Simulation summary

Formula, Symmetry, System, Theory, Remark, Result
HCOOH* decomposition to COOH* + H* over Rh(211) in the presence of coadsorbed ethylcyclopentadienyl (EtCp) at 1.7 nm⁻², -, surface cell area 1.78 nm², RPBE//rev-vdW-DF2, not checked against measurements, "surface reaction energy ΔE, each adsorbate in its own cell -0.68 eV"
pre-reaction complex of the gas-phase protolysis WOCl4 + CH3SH → WO(CH3S)Cl3 + HCl, -, singlet state, PBE0-D3(BJ)//ωB97X-D3(BJ), not checked against measurements, relative enthalpy at 298 K (vs. separated reactants) -58.6 kJ mol⁻¹
fluorinated α-Al2O3 (0001) surface with an F coverage of 10.2 nm⁻², -, "top Al atom (originally bonded to 3 F and 3 O) carrying 2 Me2amd (the surface has 2 F fewer; Me2amd = N,N'-dimethylacetamidinate), restructured surface, 1.37 nm² supercell", r²SCAN+rVV10, "the surface has many rebuilt forms, and lower ones may exist", outward movement of the Al atom 0.14 Å
Ni(CO) on Ni-terminated δ-Ni2Si(100) (b < a < c setting) with 15.3 Si nm⁻² preadsorbed, -, surface cell area 1.05 nm², rev-vdW-DF2, -, q_Bader(ads) -0.46 e; ΔΦ (after minus before adsorption) 0.12 eV; highest adsorbate normal-mode frequency (harmonic approximation) 2012 cm^-1
zircon-type ZrSiO4, -, "F-for-O substitution paired with a F-for-O substitution (F_O–F_O), charge +1, spin 1/2, about C2 symmetry, nucleus: F with 1 Si at 1.66 Å and 2 Zr at 2.32 to 2.51 Å, part of the defect, 2.32 Å from the atom with the most spin, mean of 2 alike", HSE, this charge is never the stable one, atomic spin population (Voronoi partitioning) 0.039 electrons; site-projected net spin of p character (PAW sphere) 0.003 electrons
α-cristobalite SiO2(101) at 4.9 NH2/nm², -, "etch step (*O)SiF3 + HF(g) + NH3(g) → *OH + NH3(g) + SiF4(g) (HF breaking the last Si-O back bond, with NH3 as the proton's relay; once the site has reacted with 2 HF), 1.63 nm² surface cell", r²SCAN+rVV10, "the surface is metastable, as it has a lower form", "Δμ per cell along the outward normal (final minus initial surface, any gaseous product removed) 0.14 e Å"
gas-phase ligand exchange TaCp(CO)4 + AlH3 → TaH(CO)4 + AlH2Cp, -, -, transition-state theory with Eckart tunneling on PBE0-D3(BJ)//ωB97X-D3(BJ), "not checked against measurements; in ωB97M-V at 300 °C it's limited by the products' separation, so only an upper bound", log10 of the high-pressure-limit rate constant (cm³ molecule⁻¹ s⁻¹) at 100 °C -38.9; log10 of the high-pressure-limit rate constant (cm³ molecule⁻¹ s⁻¹) at 200 °C -32.1; log10 of the high-pressure-limit rate constant (cm³ molecule⁻¹ s⁻¹) at 300 °C -27.7; log10 of the high-pressure-limit rate constant (cm³ molecule⁻¹ s⁻¹) at 400 °C -24.5
GaSb (F-43m) with P on 3.12% of the Sb sites (5.5×10²⁰ cm⁻³), -, "periodic array of neutral dopants, at the undoped r2SCAN+rVV10 lattice, no spin-orbit coupling", TASK on r²SCAN geometries, not checked against measurements, "M_rms·V_cell for dopant scattering of electrons (q = 0.89 Å⁻¹, states 0.14 eV from E_c) 120 eV Å³"
CoCp(CO)2 adsorbed on Si-terminated CoSi2(111) precovered with 3.4 (Cp) per nm², -, surface cell area 1.49 nm², rev-vdW-DF2, this method missed its lab check on clean surfaces; the search may have missed a lower arrangement of the layer, ΔE_ads (negative for stable adsorption) -0.64 eV
clean Si(111)-(2×2) adatom–rest-atom surface, -, "etch step NF3(g) → F (on 1 Si) + NF2 (on 1 Si) (NF3 breaking its N-F bond), 1.54 nm² surface cell", r²SCAN+rVV10, not checked against measurements, adsorption energy before reaction (negative if bound) -0.22 eV; reaction energy ΔE_r from the isolated reactants to the product -5.01 eV
non-crystalline Ga-Zn oxide of metal composition Ga:Zn = 2:1, -, "Ga atom (bonded to 4 O; 3.28 Å from the defect) at interstitial H (charge -1; as H on metal; nearest metals Zn at 1.7 Å, Zn at 1.7 Å, Ga at 2.5 Å, Ga at 3.1 Å and Ga at 3.3 Å)", HSE06 on r²SCAN geometries, such values missed their lab check; a learned potential made the glass; usually not the lowest form at this charge; includes a lasting rearrangement of the glass, ⁷¹Ga quadrupolar coupling constant C_Q 5.8 MHz
amorphous oxide with a metal composition of In:Ga:Zn = 3:2:1, -, "In atom (with a share of the trapped electrons; neighbours O at 2.08, 2.13 and 2.18 Å; nearest metal In at 2.92 Å; 1.67 Å from the defect) at an O vacancy (charge 0; the missing O was bonded to 4 In; nearest metals In at 1.7 Å, In at 2.1 Å, In at 2.1 Å, In at 2.3 Å and Ga at 3.3 Å)", r²SCAN, not checked against measurements; a learned potential made the glass; with the core hole its sign may differ, "In 1s binding energy shift without final-state effects, relative to the In average in the defect-free film 0.33 eV; initial-state In 1s core-level binding energy shift relative to the same atom in the defect-free structure 0.47 eV"
OCHC(C)CHO* → CCCHO* + HCO* on Ir(100), -, -, harmonic transition-state theory on optB88-vdW//rev-vdW-DF2, the same calculation in rev-vdW-DF2 missed its lab check on barriers, "200 °C forward rate constant, log10(k/s⁻¹) 1.6; 300 °C forward rate constant, log10(k/s⁻¹) 3.5; 400 °C forward rate constant, log10(k/s⁻¹) 4.9; log10 of the reverse reaction rate per site in s⁻¹ at unit coverages and 300 °C 3.3"
TiB2, P6/mmm, "Y migration by the vacancy mechanism, on Ti's site, paired with a vacancy of Ti", optB86b-vdW on r²SCAN geometries, not checked against measurements; may not be converged with the cell's size, solute–vacancy binding energy (positive = attractive) -0.11 eV
Al1 Ir1, Pm-3m, I at a vacancy trap on the Al sublattice, RPBE on rescaled r²SCAN geometries, "not checked against measurements; the real crystal is probably full of vacancies, unlike this ideal one; the small cell strains the interstitial, raising its energy", log10 of the vacancy-to-host-atom ratio at which half of the iodine is trapped at 100 °C -87.9; log10 of the vacancy-to-host-atom ratio at which half of the iodine is trapped at 400 °C -48.6; log10 of the vacancy-to-host-atom ratio at which half of the iodine is trapped at 800 °C -30.4
rhombohedral lanthanum aluminate, R-3c, "interstitial Ar (Ar_i) diffusion, path: the lowest for long-range travel, charge 0", r²SCAN, "rough, as the host's stress is far from linear; a rival form or path lies close; not checked against measurements", "E_m(ΔV/V_0 = -1.5%, hydrostatic strain) 1.070 eV; E_m(ΔV/V_0 = +1.5%, hydrostatic strain) 0.928 eV"
ferroelectric orthorhombic hafnium oxide, -, "Sr-for-Hf substitution (Sr_Hf), total spin moment of 2 μB in the +2 charge state and 1 μB in the +1 charge state, with a metastable structure in the +1 charge state", r²SCAN, the same atoms are lower as another defect; one charge would lose its carrier to a band; such values missed their lab check, "effective mode energy in charge state +2, one-dimensional +2/+1 configuration coordinate 25 meV; ΔE_rel at q = +1, initial geometry q = +2 1.01 eV; electron–phonon coupling strength (Huang–Rhys factor) in charge state +1, from the geometry of charge state +2 28; effective mode energy in charge state +1, one-dimensional +2/+1 configuration coordinate 29 meV; emission FWHM at 0 K for electron capture in charge state +2 0.43 eV"
clean m-ZrO2(-111), -, "C atom (bonded to N and 2 C; one of 2 alike) of intact adsorbed benzotriazole, adsorbate coverage of 0.75 per nm²", r²SCAN+rVV10, -, C-N bond distance 1.37 Å; shortest C–C bond length 1.40 Å; largest bond length d(C–C) 1.41 Å; z − z(top heavy atom of the adsorbate-free surface) 1.8 Å
gas-phase dissociation Co(CO)2(NO)(thf)⁺ → Co(CO)2(thf) + NO⁺, -, thf: tetrahydrofuran, ωB97M-V//ωB97X-D3(BJ), not checked against measurements; far from the other functionals; spin-contaminated, dissociation energy D_0 4.68 eV
a bilayer of α-In2Se3-type Ga2Te3 (fourfold side down) on α-In2Se3-type Ga2Te3 (fourfold side up) in AcBbA CbBaC stacking, -, "sites lettered from the bottom, anions in capitals", HSE06 on r²SCAN+rVV10 geometries, "not checked against measurements; a layer's own planes slip at some shifts, so it may keep its form only by symmetry", VB maximum at 0.30 of the Γ-to-M segment (upper vacuum level set to zero) -5.548 eV; proportion of the valence-band-edge state localised in layer 1 from the bottom 50 %; proportion of the valence-band-edge state localised in layer 2 from the bottom 50 %; M-point conduction-band minimum (CBM) measured from the upper-surface vacuum level -4.887 eV; proportion of the conduction-band-edge state localised in layer 1 from the bottom 50 %; proportion of the conduction-band-edge state localised in layer 2 from the bottom 50 %
"acetylacetone (enol) adsorbed on bare tetragonal W2N(001), of the β-Mo2N type", -, "intact molecule, surface coverage 0.68 nm^-2", rev-vdW-DF2, "the surface is metastable, as it has a lower form", shortest adsorbate–surface O–W distance 2.06 Å
wurtzite GaN, P63mc, "As on N's site next to Mn on Ga's site, charge 0, spin 2, about C3v symmetry, nucleus: Ga with 3 N at 1.93 to 1.94 Å and 1 As at 2.30 Å, 3.86 Å from the atom with the most spin, mean of 3 alike", PBEsol on HSE06 geometries, the isotropic part lacks core polarization, isotropic hf interaction constant a of ⁶⁹Ga 11.9 MHz; anisotropic part (A∥ − a_iso)/2 of the ⁶⁹Ga hyperfine interaction 1.18 MHz
the reaction HI* → H* + I* on Ru(0001) precovered with 1.9 (Cp) per nm², -, 1.59 nm² cell, rev-vdW-DF2, -, length of the breaking I-H bond in the transition state 1.79 Å; modulus of the imaginary harmonic frequency of the transition structure on a rigid slab 480 cm^-1; total net Bader charge of the adsorbed species in the TS geometry -0.02 e; zero-point energy correction to the forward activation energy -0.03 eV
amorphous InGaZnO4 (cooled at 3 K/ps), -, "Zn atom (bonded to 5 O at 1.96 to 2.23 Å), defect-free, quenched sample 6", r²SCAN with semicore states, such values missed their lab check; a learned potential made the glass, C_Q (e²qQ/h) of ⁶⁷Zn -15.7 MHz